Simulation summary

formula, symmetry, case, functional, remark, result
TiF₂* on Si-terminated C54-TiSi₂(111) precovered with 8.8 Si*/nm², -, 1.36 nm² cell, rev-vdW-DF2, -, nearest surface Si distance from adsorbate Ti 2.63 Å; longest titanium-fluorine bond length in the adsorbate 1.80 Å
monoclinic hafnia, -, "Mo in an interstitial position, net spin 1 μB at charge +3 and 2 μB at charge +2, in a metastable form at charge +3", HISS, this method missed its lab check, ε(+3/+2) − Ev 3.08 eV; Ec − ε(+3/+2) 3.49 eV
Σ11 [11̄0](332) symmetrical tilt grain boundary in fcc gold, -, -, DFT (r2SCAN), -, "largest interstitial site radius, taken to the nearest atomic centre rather than the atom's surface 2.29 Å"
β-Si3N4, P63/m, "Ge on Si's site next to a vacancy of N, charge 0, spin 1/2, on the N site with 3 Si at a mean 1.73 Å, about Cs symmetry, nucleus: N with 3 Si at 1.74 to 1.75 Å, 1.74 Å from the atom with the most spin", DD-PBE0 on HSE06 geometries, -, ¹⁴N isotropic hyperfine coupling constant 13.0 MHz; b(¹⁴N) in A∥ = a + 2b 1.18 MHz; CQ(¹⁴N) -2.37 MHz; spin density integrated over the atom's Voronoi cell 0.024 electrons
Si(100) 2×1 with both atoms of every dimer bearing one Br, -, "etch step (*Si)2SiBr2 + Br(g) → (*Si)SiBr3 + *Si• (Br• breaking the Si-Si back bond; once the site has reacted with 1 Br2), 1.18 nm² cell", r²SCAN+rVV10, not checked against measurements; includes the strain of a crowded layer; its electronic state is in doubt; one ligand starts as a bridge to another atom; other bonds change too; without the halogen atom's spin-orbit coupling, "adsorption energy E_ads prior to reaction, with negative values for exothermic adsorption -0.43 eV"
"amorphous mixed oxide of indium, gallium and zinc in the atomic proportions 1:4:1", -, "O atom (bonded to 2 In and 2 Ga; 3.58 Å from the defect) at an O vacancy holding two H (charge +2; as one H on metal and a hydroxyl; the missing O was bonded to 1 In and 2 Ga; nearest metals Ga at 1.6 Å, Ga at 2.0 Å, In at 2.6 Å, Ga at 3.2 Å and Ga at 3.3 Å)", DFT (r2SCAN), "not checked against measurements; a learned potential made the glass; without the cell's charged background, about 0.2 eV higher per unit of positive charge; with the core hole its sign may differ", initial-state O 1s core-level binding energy shift relative to the O average in the defect-free film -0.06 eV; change in the atom's initial-state O 1s binding energy on introducing the defect 0.01 eV
elementary step RuHOF₃* + H* → RuOF₃* + H₂* on Ru(0001), -, -, harmonic transition-state theory on RPBE//rev-vdW-DF2, further bonds break past the saddle, "log10 k_fwd (s⁻¹ per site, unit coverages) at 200 °C 5.5; log10 k_fwd (s⁻¹ per site, unit coverages) at 300 °C 7.1; log10 k_fwd (s⁻¹ per site, unit coverages) at 400 °C 8.2; log10 of the backward rate constant in site⁻¹ s⁻¹ at 300 °C and unit coverages 7.4"
splitting of surface-bound N₂H₄ into 2 surface-bound NH₂ fragments on molybdenum(110) with a pre-existing chlorine coverage of 8.9 atoms per nm², -, 1.12 nm² cell, r²SCAN+rVV10//rev-vdW-DF2, "the same calculation in rev-vdW-DF2 missed its lab check on clean surfaces' barriers; the layer rearranges into a higher form than its reference, and a lower one may exist; any barrier to entering the layer is left out", transition-state energy referenced to the vapour-phase reactant 0.26 eV
surface reaction SiCl₃OC(CH₃)(CHC(CH₃)(O))(ads) → SiCl₂OC(CH₃)(CHC(CH₃)(O))(ads) + Cl(ads) on MnP-type RhSi(011) with Si termination (lattice parameters b < a < c), -, -, r²SCAN+rVV10//rev-vdW-DF2, "the same calculation in rev-vdW-DF2 missed its lab check; a lower, chelated state may have been missed", "forward barrier Ea,fwd, referenced to the adsorbed reactant 0.94 eV"
gaseous iodoethane (EtI), -, "C atom (bonded to 2 H, C and I), isolated molecule", r²SCAN on r²SCAN+rVV10 geometries, -, "net Bader charge of the carbon atom in the ground state -0.12 e; Bader charge on core-ionised C, counting the hole's positive charge -1.08 e"
InGaZnO₄ (amorphous), -, "O atom (bonded to 2 In and 1 Ga; 3.97 Å from the defect) at an O vacancy (charge 0; the missing O was bonded to 3 In and 1 Ga; nearest metals In at 1.9 Å, In at 2.0 Å, In at 2.5 Å, Ga at 2.5 Å and Ga at 2.9 Å)", DFT (r2SCAN), such values missed their lab check; a learned potential made the glass, C_Q (e²qQ/h) of ¹⁷O 5.12 MHz; quadrupolar asymmetry parameter ηQ 0.60
α-quartz silica, -, "Ge-C pair (Ge_Si–C_Si), charge +1, C1 symmetry, local vibrational mode: the highest of 2", DFT (r2SCAN), "its lab check passed, but had no case like this", ¹²C→¹³C isotope shift of the harmonic frequency for the defect's C atom -39.6 1/cm; harmonic wavenumber shift Δν for ¹⁸O-for-¹⁶O substitution at one oxygen atom 1.28 Å from the defect's carbon -15.5 1/cm